Computed values

When trigonal Ta3Mo2Os intermetallic in P-3m1 is calculated with r2SCAN, the ΔH_f is -0.38 eV per atom. We ran G₀W₀@r2SCAN on rhombohedral potassium lanthanum telluride KLaTe2 in R-3m (atoms: as cut) and found that its calculated E_g (G0W0) is 2.67 eV. When stannite Cu2ZnGeS4 (face: (1 0 2)) is calculated with a search for surface states (r2SCAN+rVV10), the calculated combined extension of occupied and unoccupied surface states into the gap is 0.25 eV, the calculated extension of filled surface states into the gap from the valence band edge is 0.00 eV and the calculated extent of unoccupied surface states into the band gap is 0.25 eV. When orthorhombic PaZr2 intermetallic in Cmcm is calculated with r2SCAN+rVV10, the crystallographic density D_x is 9.79 g/cm3, the signed distance to the hull of all other phases (positive above) is 43 meV/atom, the atomisation energy per atom is 6.23 eV per atom and the DOS at the Fermi level is 1.13 per eV per atom. When the (01-13) surface of MgHgSeS in P3m1 is calculated with r2SCAN+rVV10 (remark: may be polar), the surface energy is 0.55 J m-2. When Ti3AlO in Pm-3m is calculated with r2SCAN, the surface energy γ of the lowest-energy face in its most stable termination is 1.34 J m-2 and the Φ (lowest-energy face, lowest-energy termination) is 2.96 eV. We ran r2SCAN on tetragonal yttrium copper silicide YCu4Si3 in P4/mmm and found that its rigidity modulus is 65 GPa and its Young modulus is 166 GPa. We ran RPBE on the C11b TaNi2 (112) surface and found that its RPBE-calculated oxygen adsorption energy ΔE_O* is -1.25 eV.